Simulation summary

According to HSE06-D3(BJ)//r²SCAN+rVV10, the etch step (*Si)(*SiH)SiF2 + H2O2(g) → (*SiH)SiF2(OH) + *Si(OH) (H2O2 breaking the Si-Si back bond; once the site has reacted with 1 HF) on (110) surface of silicon with every outermost atom terminated by a single hydrogen atom (1.25 nm² supercell) (remark: not checked against measurements) has an energy change on adsorption of the intact reactant (negative if bound) of -0.28 eV and a reaction energy from separated reactants to product of -5.65 eV.
At the r²SCAN+rVV10 level, the etch step (*N)2(*NH)SiF + H2O(g) → (*N)2SiF(OH)···*NH2 (H2O adding across the Si-N back bond (to *NH)) on a-Si3N4 with 4.3 NH2/nm² and 4.3 NH/nm² (at the reacting Si, whose initial neighbours F, N, N and N sit at 1.61, 1.70, 1.78 and 1.82 Å, lateral cell area 1.16 nm²) (remark: not checked against measurements; one patch of a glass that a learned potential made; one site of one small amorphous model; the surface is metastable, as it has a lower form) shows an energy change on adsorption of the intact reactant (negative if bound) of -0.71 eV.
At the HSE06-D3(BJ)//r²SCAN+rVV10 with a CCSD(T) cluster correction level, the etch step (*O)2SiF2 + HF(g) → (*O)SiF3 + *OH (HF breaking the Si-O back bond, with a neighbouring group of the surface as the proton's relay; once the site has reacted with 1 HF) on (101) face of α-cristobalite SiO2 carrying 4.9 NH2 per nm² (1.63 nm² supercell) (remark: not checked against measurements; the surface is metastable, as it has a lower form) shows an energy change on adsorption of the intact reactant (negative if bound) of -0.53 eV and a reaction energy from separated reactants to product of -0.42 eV.
At the r²SCAN+rVV10 level, the reaction SiH4(g) + Cl* → SiH3* + HCl(g) (exchange with a surface group; the two bonds swap partners) at a surface Ge atom on Cl-covered Ge(110) (1.36 nm² cell) (remark: not checked against measurements; includes the strain of a crowded layer) shows an energy of adsorption before reaction, with negative values for bound states of -0.20 eV and a reaction energy ΔE, separated reactants → separated products of 0.07 eV.